Compound & Space group & measured & Method & Remark & Result \\
\hline
CaCdSn & P$\bar{6}$2m & - & r²SCAN & - & shear modulus 31 GPa; Young's modulus 76 GPa \\
MgGe$_{2}$O$_{3}$ & Pnma & - & r²SCAN & - & net magnetic moment 0.00 μB/atom \\
VSeBr & I-4m2 & - & r²SCAN & the magnetic order is undecided & net magnetic moment 0.00 μB/atom \\
CaAg$_{3}$Ga$_{2}$ & Cmmm & - & r2SCAN, with independent particles & - & film's extinction coefficient k at 365 nm 2.56; film's refractive index n at 365 nm 1.42 \\
Na$_{2}$S$_{3}$U & C2/m & - & r²SCAN & - & density 4.54 g/cm³; energy above competing phases -68 meV/atom; cohesive energy 4.47 eV/atom; states at Fermi level 0.16 per eV per atom \\
ScMg$_{2}$Ge$_{2}$ & P$\bar{3}$m1 & - & r²SCAN & - & net magnetic moment 0.00 μB/atom \\
TiMnAs$_{2}$ & P$\bar{3}$m1 & - & r²SCAN & - & volume 17.4 Å³/atom \\
AgMgInSe$_{3}$ & Cm & - & HSE06 & - & computed band gap 1.19 eV \\
copper(II) selenate (CuSeO$_{4}$) & Pnma & CuSeO4 (phase not stated): formation enthalpy -114.36 kcal/mol (298 K) & r²SCAN & - & formation energy -0.69 eV/atom \\
Pb4Zr3TiO12 & Pm & - & HSE06 & - & volume 14.1 Å³/atom \\
KPd2O3 & R-3m & - & AMSET (on r2SCAN's bands) & - & mobility of electrons in the photodiode 2.2 cm²/(V s); mobility of holes in the photodiode 13.2 cm²/(V s) \\
Mg$_{2}$ScSbO$_{6}$ & R3 & - & DD-RSH-CAM with spin-orbit coupling & - & computed excess of the least direct gap over the band gap by DD-RSH-CAM 0.04 eV \\